Computed values

When the initial uptake of HfCl4 after the inhibitor 3-hexyne (100 Pa; a layer with a one-molecule gap in each cell wherever it stays) on clean ruthenium (0001) versus OH-terminated amorphous HfO₂ (6.7 OH/nm²) (p_precursor = 10 Pa) is calculated with transition-state theory on rev-vdW-DF2//r2SCAN+rVV10 (no better than guessing on published processes) (remark: this method missed its lab check on sticking probabilities; first steps on ideal surfaces, not a film's selectivity; one patch of a glass that a learned potential made; the limits are for a further step that takes 1 s or no time; this approach missed its lab check on selectivity; uptake on HfO2 may be too high; uptake on Ru(0001) is rough), the lower bound on log10(r_uptake on Ru(0001) / r_uptake on HfO₂) at 150 °C is -6.3, the lower bound on log10(r_uptake on Ru(0001) / r_uptake on HfO₂) at 250 °C is -8.3, the lower bound on log10(r_uptake on Ru(0001) / r_uptake on HfO₂) at 350 °C is -9.7, the upper estimate of log10 of the uptake rate on Ru(0001) relative to HfO₂ at 150 °C is -5.2, the upper estimate of log10 of the uptake rate on Ru(0001) relative to HfO₂ at 250 °C is -4.9 and the upper estimate of log10 of the uptake rate on Ru(0001) relative to HfO₂ at 350 °C is -4.7.